Crystal	Space group	Functional	⟨ε2^inter⟩ (800–2500 nm)
MnPtZnGa	I-4m2, no. 119	r2SCAN	31